| Formula | Space group | Case | Theory | Remark | Result |
|---|---|---|---|---|---|
| Mg4CdS5 | I-4m2 | (001) surface, ending in half a plane of Cd over S, from the bulk band edges | HSE06 hybrid DFT | - | electron affinity 2.84 eV |
| rock salt CsF | Fm3̄m, No. 225 | (210) surface, outermost layer a half layer of CsF, subsurface CsF, from the bulk band edges | r2SCAN meta-GGA | - | ionization energy 5.74 eV |
| low quartz (SiO₂) | - | Mg–Mg defect pair (Mg_Si–Mg_Si) | HSE06 hybrid DFT | Mg_Si–Mg_Si can rearrange into a lower defect | transition level above valence band (0/-1) 3.02 eV; transition level below conduction band (0/-1) 4.76 eV; transition level above valence band (-1/-2) 4.19 eV; transition level below conduction band (-1/-2) 3.59 eV |
| KNdS₂ | R3̄m, No. 166 | P-on-S substitution (P_S) | r²SCAN+rVV10 with HSE06 band edges | further charges may be stable; 4f levels left out | transition level above valence band (0/-1) 1.49 eV; transition level below conduction band (0/-1) 1.64 eV |
| Rb3Ac2BiS6 | C2/m | N on S's site, site 8j at 0.23 0.34 0.71 | r²SCAN+rVV10 with HSE06 band edges | - | emission width at 300 K (electron capture at charge 0) 0.48 eV |
| Ca2ZnN2 | I4/mmm | C on N's site, in the growth that favours it most | r²SCAN with HSE06 band edges | - | formation energy with Fermi level at valence band top (charge +1) 2.19 eV; formation energy with Fermi level at valence band top (charge 0) 2.70 eV; formation energy with Fermi level at valence band top (charge -1) 3.71 eV |
| Tb2CuGe4O12 | P-1 | (111) surface, ending in GeO over O | r2SCAN meta-GGA | 4f levels left out | calculated gap at face 1.72 eV |
| Ba₂TeF₂ | I4/mmm, No. 139 | (101) surface, outermost layer a half layer of Te, subsurface F, from the bulk band edges | r²SCAN+rVV10 | - | ionization energy 5.28 eV |